Computed values

- clean GaN(000-1)-(2×2) with Ga adatoms, neutral O atom on N's site, periodic surface cell, 1.05 nm²: r2SCAN+rVV10 (remark: this method missed its lab check; includes a rearrangement of the surface; the polar slab has an unscreened field; the reference has a trapped carrier, so it depends on that one's depth) segregation energy from the fifth atomic layer to the top atomic layer (a site that bears an adatom) (negative if favourable) -0.66 eV, segregation energy from the fifth atomic layer to the third atomic layer (negative if favourable) -0.33 eV
- GaN(0001)-(2×2):H with N adatoms, neutral B atom on Ga's site, periodic surface cell, 1.05 nm²: r2SCAN+rVV10 (remark: this method missed its lab check; includes a rearrangement of the surface; the dopant has lost some of that site's bonds) segregation energy from the fifth atomic layer to the top atomic layer (a site that bears an adatom) (negative if favourable) 0.12 eV
- clean GaN(0001)-(2×2) with Ga adatoms, neutral Sn atom on Ga's site, periodic surface cell, 1.05 nm²: r2SCAN+rVV10 (remark: this method missed its lab check; the polar slab has an unscreened field) segregation energy from the fifth atomic layer to the top atomic layer (a site that bears an adatom) (negative if favourable) -2.14 eV, segregation energy from the fifth atomic layer to the top atomic layer (a threefold site) (negative if favourable) -2.12 eV, segregation energy from the fifth atomic layer to the third atomic layer (negative if favourable) -0.28 eV